{"formula": "baddeleyite-type hafnium oxide", "case": "In on the Hf site complexed with Si on the Hf site", "xc": "HSE06", "binding energy (E_F at midgap, positive means attraction) [eV]": 0.35, "binding energy (neutral defects, positive means attraction) [eV]": 0.89}
{"formula": "wurtzite GaN", "sg": "P63mc", "case": "Be on Ga's site next to Ge on Ga's site", "xc": "HSE06", "binding energy (Be_Ga′ + Ge_Ga^• -> (Be_Ga-Ge_Ga)^×, positive means attraction) [eV]": 0.50}